[hybrid DFT (HSE06)] MgAl2Se4 [R-3m], Se vacancy, site 6c at 0 0 0.3 (remark: further charges may be stable): trap level E_t − E_v (+/2+) = 0.78 eV, trap depth E_c − E_t (+/2+) = 1.30 eV, trap level E_t − E_v (0/+) = 0.78 eV, trap depth E_c − E_t (0/+) = 1.30 eV
[r2SCAN with HSE06 band edges] columbite-type SnO₂, Al atom occupying a Sn lattice site (AlSn), at the defect's most favorable μ limit (remark: further charges may be stable): E_form (E_F at midgap) = 1.97 eV
[DFT (r2SCAN)] BaPd₃Sn₂ [P6mm], (11-21) face, terminated by Pd over Pd₂Sn₂: electron work function = 4.0 eV
[hybrid DFT (HSE06)] SrCoRuO₆ [P312], (10-11) face, terminated by a half layer of O over Co, from the bulk band edges: conduction band minimum below the vacuum level = 5.2 eV
[hybrid DFT (HSE06)] GeO₂, Na interstitial migration, rutile, +1 charge state (remark: this method missed its lab check): E_mig for diffusion along [0 0 1] = 0.21 eV
[hybrid DFT (HSE06)] GaN [P63mc], Ta migration by the interstitial mechanism, wurtzite, charge +3 (remark: In r2SCAN a form with the displaced host atom further from the guest, or the host further rearranged, lies up to 0.2 eV below the lowest compact form): barrier to migration along the (0 0 1) plane = 1.40 eV
[r2SCAN+rVV10] CaMg₂Bi₂ [P-3m1], (10-10) face, terminated by a half layer of Ca over MgBi: outward relaxation of surface Ca atoms relative to the slab center = -0.45 angstrom
[DFT (r2SCAN)] SnGe7 [P-43m], dilute Ga solute (remark: it replaces Sn; with a chemical potential of 0.0 eV for the replaced atom): dissolution energy from the elemental solute = -0.20 eV
[hybrid DFT (HSE06)] Sr2MgBiSb [Cmc21], Bi vacancy: trap level E_t − E_v (+/2+) = 0.11 eV, trap depth E_c − E_t (+/2+) = 1.07 eV, trap level E_t − E_v (0/+) = 1.05 eV, trap depth E_c − E_t (0/+) = 0.13 eV
[hybrid DFT (HSE06)] CdGaON [Pca2₁], Ho atom occupying a Cd lattice site (HoCd) (remark: 4f levels left out): trap level E_t − E_v (0/+) = 1.63 eV, trap depth E_c − E_t (0/+) = 0.02 eV
[DFT (r2SCAN)] Ta4NiP [P4/mcc], (101) surface, ending in 2 Ta over NiP: half the trace of the surface stress tensor (tensile positive) = 3.2 N/m
[r2SCAN with HSE06 band edges] LaMg₂NbN₄ [Pmn2₁], Ca atom occupying a La lattice site (CaLa) (remark: further charges may be stable): emission FWHM at 300 K for electron capture in charge state 0 = 0.39 eV
[DFT (r2SCAN)] CuMg(SeO₄)₂ [P2₁/c], (10-2) face, terminated by O over a half layer of Cu and O, from the bulk band edges: conduction band minimum below the vacuum level = 6.3 eV
[r2SCAN+rVV10] Pr₄N₂Te₃ [Pnma], (001) face, terminated by Te over Pr: outward relaxation of surface Te atoms relative to the slab center = -0.17 angstrom
[r2SCAN with HSE06 band edges] Rh₂O₃(II), Mn atom occupying a Rh lattice site (MnRh) (remark: further charges may be stable): ZPL (e⁻ capture at q = +1) = 1.36 eV, lattice relaxation energy for electron capture by the +1 charge state = 0.17 eV, average phonon energy for electron capture in charge state +1 = 55 meV, lower bound on the Huang–Rhys factor S for electron capture in charge state +1 = 3.1, classical electron capture barrier ΔE_b (initial charge +1) = 2.05 eV, PL peak position for radiative electron capture by the +1 charge state = 1.19 eV
[DFT (r2SCAN)] ErZrSb [I4/mmm], (001) face, terminated by Er over Sb: E_surf = 0.9 J/m²
[r2SCAN+rVV10] Ba₂BiInSe₅ [Cmc2₁], (100) face, terminated by Ba₂BiInSe₅ over Ba₂BiInSe₅, from the bulk band edges: conduction band minimum below the vacuum level = 3.5 eV
[hybrid DFT (HSE06)] Tl₅Te₂Cl [I4/mcm], (101) face, terminated by a half layer of Tl over Te, Tl, Cl, Tl, Te and 3 Tl, from the bulk band edges: VBM depth below vacuum = 3.8 eV
[DFT (r2SCAN)] HfNi5 [F-43m], neutral Ni vacancy, site 16e at 0.62 0.62 0.62, Ni-rich: energy of formation = 1.6 eV
[hybrid DFT (HSE06)] HgCd2Te3 [Cmc21], N on Te's site, site 8b at 0.17 0.33 0.87: trap level E_t − E_v (-/0) = 0.04 eV, trap depth E_c − E_t (-/0) = 1.02 eV
[r2SCAN with HSE06 band edges] ilmenite-type MgGeO₃ [R-3], Fe atom occupying a Mg lattice site (FeMg): number of unpaired electrons per defect of charge +3 = 3, number of unpaired electrons per defect of charge +2 = 4, number of unpaired electrons per defect of charge +1 = 5, number of unpaired electrons per defect of charge 0 = 4
[PBE0] bixbyite In2O3 [Ia-3], Zn on In's site next to interstitial F (remark: Zn_In–F_i(0) can rearrange into a lower defect; the host may rearrange around Zn_In–F_i(0); Zn_In–F_i can rearrange into a lower defect; F_i can rearrange into a lower defect): binding energy (Zn(In)⁰ + Fᵢ⁰ → (Zn(In)–Fᵢ)⁰, positive = bound) = 0.51 eV
[DFT (r2SCAN)] ZnCoPdO₄ [Imma]: hull distance = 101 meV per atom, cohesion energy = 4.18 eV/atom, density ρ = 6.67 g cm⁻³
[r2SCAN with HSE06 band edges] diamond cubic Si [Fd-3m], As in an interstitial position (Asᵢ): emission FWHM at 300 K for electron capture in charge state +1 = 0.23 eV